Simulation summary

Within r2SCAN on HSE06 geometries, Be on Al's site next to Zn on Al's site in wurtzite AlN [P63mc] (charge -1, spin 1/2, about Cs symmetry, nucleus: Be with 4 N at 1.80 to 1.84 Å, part of the defect, 1.81 Å from the atom with the most spin) is found to have an isotropic hyperfine coupling constant for ⁹Be of 4.28 MHz, a ⁹Be dipolar HFC constant A_dip (A∥ = A_iso + 2A_dip) of -0.73 MHz, a CQ(⁹Be) of 0.31 MHz and a ∫(ρ↑ − ρ↓) dV over the atom's Voronoi cell of -0.006 electrons.